| compound | space group | case | theory | remark | result |
|---|---|---|---|---|---|
| BaPbTi2O6 | P4/mmm | - | DFT (LDA) | - | calculated smallest direct gap 1.844 eV |
| BiSbSTe2 | Pm | - | HSE06@PBE | doubtful: the step to a band edge, which was taken from another method's bands, may not hold here | calculated smallest direct gap 0.557 eV |
| TaMo3 | Pm-3n, cubic | - | DFT (PBEsol) | without LO-TO splitting | top optical phonon 257 cm-1 |
| NbWS3Te | P3m1, trigonal | -3% (0001) biaxial strain | PBE+D3(BJ) | - | density of states within about 0.2 eV of the Fermi level 0.328 states/eV per atom; mean in-plane stress, positive in tension -6.375 GPa |
| HfMo3Te8 | Pm, monoclinic | - | DFT (r2SCAN) | - | calculated band gap 0.0 eV |
| Pd3Co3Si2Ge | Pm | +6.75% shear strain between [001] and [010] | revTPSS | - | density of states within about 0.2 eV of the Fermi level 0.660 states/eV per atom; spin polarisation near the Fermi level -49.10 %; largest spin moment on one atom 1.287 μB |
| CdMn3Te4 | P-3m1, trigonal | ferromagnetic order | DFT (PBEsol) | - | net moment 1.6 μB/atom |
| SnSi | Pmma, orthorhombic | - | DFT (PBE) | - | density 4.425 g/cm³; mean distance to the nearest neighbour 2.576 Å; lattice constant a 4.284 Å; lattice constant b 4.209 Å; lattice constant c 12.22 Å; mean distance from the Sn site to its 4 nearest neighbours 2.747 Å |
| Tl2ClI | Amm2, orthorhombic | - | DFT (LDA) | - | volume 32 Å³/atom |
| Al2PCl | P-6m2, hexagonal | - | rev-vdW-DF2 | - | volume 29 Å³/atom |
| Mn4O3S3 | R32, rhombohedral | -1.5% (0001) biaxial strain | DFT (PBE) | - | lattice constant a 5.413 Å; lattice constant c 15.30 Å; density 4.668 g/cm³; mean distance to the nearest neighbour 2.100 Å; shortest distance from Mn to its first shell of neighbours 2.032 Å; longest distance from Mn to its first shell of neighbours 2.222 Å |
| Al8P3As5 | R3m, rhombohedral | - | GFN1-xTB (tight binding) | - | bulk modulus 68 GPa |
| In5Ga2SbAs6 | R3m, rhombohedral | - | PET-OMAD-S (machine-learned potential) | - | bulk modulus 52 GPa |
| Fe6Co2PtNi3 | Pm | - | EAM (force field) | without LO-TO splitting | top optical phonon 293 cm-1 |
| TiCoCuAg | P4mm, tetragonal | - | DFT (PBEsol) | doubtful | mean Fermi velocity 2.316 10⁵ m/s |
| CoZrH3 | Cmcm | spins ferromagnetic | rev-vdW-DF2 | - | volume 8 Å³/atom |